Within r2SCAN+rVV10 on r2SCAN geometries, an extra Al atom in silicon-rich hydrogenated amorphous silicon nitride (SiN:H) with 13% H (charge +3, Fermi level at mid-gap, mean over cells' lowest sites) (remark: not checked against measurements; the glass is a bond-switching model) is found to have an E_sol (ref. bulk Al) of 3.48 eV and a solution energy relative to a free aluminum atom of -0.26 eV.
Within PBEsol on r2SCAN geometries, interstitial Al in a-SiOₓ with stoichiometry parameter x = 1.75 (charge 0, mean over cells' lowest sites) (remark: not checked against measurements; the glass is a bond-switching model) is found to have an E_sol (ref. bulk Al) of 2.23 eV and a solution energy relative to a free aluminum atom of -1.57 eV.
Within r2SCAN+rVV10 on rescaled r2SCAN geometries, H trapped at a vacancy of Ti in TiAl in P4/mmm (H next to 3 Ti and 2 Al, including the vacancy's formation, H taken from H2 gas, removed Ti referred to the pure element) (remark: not checked against measurements; run without spin, though r2SCAN would give the crystal moments) is found to have a dissolution energy neglecting zero-point vibrations of 1.76 eV and an energy of solution corrected for zero-point vibrations using r2SCAN frequencies of 1.79 eV.
An interstitial Cl atom (Cl_i) in cubic Ni in Fm-3m, No. 225 (ferromagnetic, most stable site, Cl next to 6 Ni, Cl taken from Cl2 gas) was studied in PBEsol on rescaled RPBE geometries (remark: not checked against measurements), where its dissolution energy neglecting zero-point vibrations equals 4.34 eV and its heat of solution with the ZPE correction calculated in RPBE equals 4.38 eV.
Within RPBE on rescaled r2SCAN geometries, interstitial N in W in Im-3m (most stable site, N next to 6 W, N taken from N2 gas) (remark: the same calculation in r2SCAN missed its lab check on heats of solution) is found to have a dissolution energy neglecting zero-point vibrations of 1.79 eV and an energy of solution corrected for zero-point vibrations using r2SCAN frequencies of 1.82 eV.
One H2 molecule in Ga2O3 in the amorphous state (at one cell's lowest site, centred 2.35 Å from the nearest atom of the undisturbed glass, closest contact H to Ga 2.37 Å) was studied in PBE0-D3(BJ) on r2SCAN+rVV10 geometries (remark: not checked against measurements; a learned potential made the glass; bonds of the glass change; for the intact gas, which may also react with the glass), where its E(host + dissolved gas) − E(host) − E(free gas) equals 0.26 eV.
Within RPBE on r2SCAN geometries, Cu on V's site in VN in P-6m2 (remark: not checked against measurements) is found to have a defect formation energy of dissolved Cu, chemical potentials fixed by bulk Cu and bulk V of 4.46 eV.
One H2 molecule in Al2O3 in the amorphous state (at one cell's lowest site, centred 2.5 Å from the nearest atom of the undisturbed glass, closest contact H to O 2.28 Å) was studied in r2SCAN on r2SCAN+rVV10 geometries (remark: not checked against measurements; a learned potential made the glass), where its E(host + dissolved gas) − E(host) − E(free gas) equals 0.29 eV.
One He atom in normal-density amorphous SiO2 generated by bond switching (at one cell's lowest site, centred 3.1 Å from the nearest atom of the undisturbed glass, closest contact He to O 3.11 Å) was studied in r2SCAN on r2SCAN+rVV10 geometries (remark: not checked against measurements; the glass is a bond-switching model), where its E(host + dissolved gas) − E(host) − E(free gas) equals -0.01 eV.
Within DFT (r2SCAN), an interstitial Br atom (Br_i) in cubic Al1 Ni1 in Pm-3m, No. 221 (most stable site, Br next to 4 Ni and 4 Al, Br taken from Br2 gas) (remark: not checked against measurements; the small cell strains the interstitial, raising its energy) is found to have a dissolution energy neglecting zero-point vibrations of 7.83 eV and a solution energy E_sol including zero-point energy of 7.86 eV.
A Ru-for-C substitution (Ru_C) in cubic C1 Nb1 in Fm-3m, No. 225 was studied in RPBE on r2SCAN geometries (remark: not checked against measurements; the ideal crystal is unstable in this method), where its Ru impurity formation energy, referenced to bulk Ru and diamond equals 4.76 eV.
A Ru-for-Ti substitution (Ru_Ti) in cubic N1 Ti1 in Fm-3m, No. 225 (rich limits set by the pure elements or spontaneous vacancies, ignoring other compounds) was studied in RPBE on r2SCAN geometries (remark: not checked against measurements), where its heat of solution of bulk ruthenium at the Ti-rich limit equals 3.78 eV and its heat of solution of bulk ruthenium at the N-rich limit equals 2.02 eV.
One CO molecule in a-SiC:H (42 at.% H, Si40C44H60) (at one cell's lowest site, centred 2.08 Å from the nearest atom of the undisturbed glass, closest contact C to H 2.01 Å) was studied in r2SCAN+rVV10 (remark: not checked against measurements; the glass is a bond-switching model; for the intact gas, which may also react with the glass), where its E(host + dissolved gas) − E(host) − E(free gas) equals 0.26 eV and its ZPE correction to E_sol equals 0.05 eV.
One H2O molecule in amorphous Si36O75H6 cell representing SiO2 with one OH per six silicon atoms (at one cell's lowest site, centred 2.56 Å from the nearest atom of the undisturbed glass, closest contact O to H 1.72 Å) was studied in rev-vdW-DF2 on r2SCAN+rVV10 geometries (remark: not checked against measurements; the glass is a bond-switching model), where its E(host + dissolved gas) − E(host) − E(free gas) equals -0.66 eV.
A Zn-for-Ti substitution (Zn_Ti) in tetragonal Al3 Ti1 in I4/mmm, No. 139 was studied in DFT (r2SCAN) (remark: not checked against measurements), where its defect formation energy of dissolved Zn, chemical potentials fixed by bulk Zn and bulk Ti equals 2.53 eV.
ruthenium interstitial in amorphous AlN (charge -1, Fermi level at mid-gap, mean over cells' lowest sites) was studied in DFT (r2SCAN) (remark: not checked against measurements; a learned potential made the glass), where its E_sol (ref. bulk Ru) equals 3.21 eV and its solution energy relative to a free ruthenium atom equals -3.07 eV.
Within DFT (r2SCAN), an Al-for-B substitution (Al_B) in hexagonal B2 Ti1 in P6/mmm, No. 191 (rich limits set by the pure elements or spontaneous vacancies, ignoring other compounds) (remark: not checked against measurements; may not be converged with the cell's size) is found to have a heat of solution of bulk aluminum at the Ti-rich limit of 3.01 eV and a heat of solution of bulk aluminum at the B-rich limit of 4.69 eV.
Within r2SCAN on r2SCAN+rVV10 geometries, one HF molecule in hydrogenated amorphous silicon nitride (a-SiN:H, 20 at.% H, Si44N62H26 supercell) (at one cell's lowest site, centred 2 Å from the nearest atom of the undisturbed glass, closest contact H to N 1.57 Å) (remark: not checked against measurements; the glass is a bond-switching model; for the intact gas, which may also react with the glass) is found to have an E(host + dissolved gas) − E(host) − E(free gas) of -0.44 eV.
copper interstitial in amorphous Si4O5N2 (charge +2, Fermi level at mid-gap, mean over cells' lowest sites) was studied in DFT (r2SCAN) (remark: not checked against measurements; a learned potential made the glass), where its E_sol (ref. bulk Cu) equals 4.06 eV and its solution energy relative to a free copper atom equals 0.17 eV.
One Ar atom in methylated silica glass (SiCOH) with equal numbers of methyl groups and Si atoms (simulation cell Si22C22O33H66) (at one cell's lowest site, centred 2.66 Å from the nearest atom of the undisturbed glass, closest contact Ar to H 2.77 Å) was studied in r2SCAN on r2SCAN+rVV10 geometries (remark: not checked against measurements; the glass is a bond-switching model), where its E(host + dissolved gas) − E(host) − E(free gas) equals -0.03 eV.
Within DD-PBE0 on r2SCAN geometries, an extra Cu atom in amorphous SiO2 of ordinary density, built by bond switching (charge +2, Fermi level at mid-gap, mean over cells' lowest sites) (remark: not checked against measurements; the glass is a bond-switching model) is found to have a solution energy relative to a free copper atom of -0.19 eV.
Within PBEsol on r2SCAN geometries, tungsten interstitial in amorphous Ru37Ta37N26 (relaxed from the largest voids, mean over sites) (remark: not checked against measurements; a learned potential made the glass) is found to have an E_sol (ref. bulk W) of 0.93 eV.
An interstitial C atom (C_i) in cubic Al1 Ru1 in Pm-3m, No. 221 (most stable site, C next to 2 Al and 4 Ru, C taken from CH4 with release of H2) was studied in r2SCAN+rVV10 on rescaled r2SCAN geometries (remark: not checked against measurements), where its dissolution energy neglecting zero-point vibrations equals 2.42 eV and its energy of solution corrected for zero-point vibrations using r2SCAN frequencies equals 1.87 eV.
a single Sb impurity in carbon-doped silicon oxide (SiCOH) with 25% CH2 bridging (charge +2, Fermi level at mid-gap, mean over cells' lowest sites) was studied in DFT (r2SCAN) (remark: not checked against measurements; the glass is a bond-switching model), where its E_sol (ref. bulk Sb) equals 6.02 eV and its solution energy relative to a free antimony atom equals 3.48 eV.
Within optB86b-vdW on r2SCAN geometries, an interstitial Al atom (Al_i) in tetragonal N1 W2 in I41/amd, No. 141 (remark: not checked against measurements; the host's order may not be its lowest; a lower, wholly distorted structure isn't counted; it pushes an atom of N off its site) is found to have a dissolution energy of Al, referenced to bulk Al of 6.10 eV.
Within DFT (r2SCAN), an interstitial Al atom (Al_i) in hexagonal B2 Zr1 in P6/mmm, No. 191 (remark: not checked against measurements; may not be converged with the cell's size; it pushes an atom of B off its site) is found to have a dissolution energy of Al, referenced to bulk Al of 8.09 eV.
Within DFT (r2SCAN), interstitial Br in CuAl2 in I4/mcm (most stable site, Br next to 4 Al and 4 Cu, host Al displaced off the lattice sites, Br taken from Br2 gas) (remark: not checked against measurements; the small cell strains the interstitial, raising its energy) is found to have a dissolution energy neglecting zero-point vibrations of 2.55 eV and a solution energy E_sol including zero-point energy of 2.57 eV.
a single In atom inserted into an organosilicate glass network (SiCOH) with a 2:3 ratio of methyl groups to Si atoms (charge +1, Fermi level at mid-gap, mean over cells' lowest sites) was studied in r2SCAN+rVV10 on r2SCAN geometries (remark: not checked against measurements; the glass is a bond-switching model), where its E_sol (ref. bulk In) equals 0.69 eV and its solution energy relative to a free indium atom equals -1.96 eV.
Within DFT (r2SCAN), a Ti-for-Al substitution (Ti_Al) in cubic Al3 Sc1 in Pm-3m, No. 221 (remark: not checked against measurements) is found to have a defect formation energy of dissolved Ti, chemical potentials fixed by bulk Ti and bulk Al of 0.56 eV.
silver interstitial in amorphous Ta50C25N25 (relaxed from the largest voids, mean over sites) was studied in RPBE on r2SCAN geometries (remark: not checked against measurements; a learned potential made the glass; the glass settled further at some sites), where its E_sol (ref. bulk Ag) equals 1.96 eV.
Within PBEsol on r2SCAN geometries, Mo on Si's site in NiSi in Pnma (rich limits set by the pure elements or spontaneous vacancies, ignoring other compounds) (remark: not checked against measurements) is found to have a heat of solution of bulk molybdenum at the Ni-rich limit of 1.82 eV and a heat of solution of bulk molybdenum at the Si-rich limit of 3.00 eV.
Within DFT (r2SCAN), an extra Na atom in hydrogenated amorphous silicon carbonitride (SiCN:H) with 39% H (charge 0, mean over cells' lowest sites) (remark: not checked against measurements; the glass is a bond-switching model; charge or spin leaves the guest in some cells; the glass settled further in some cells) is found to have an E_sol (ref. bulk Na) of 0.47 eV and a solution energy relative to a free sodium atom of -0.60 eV.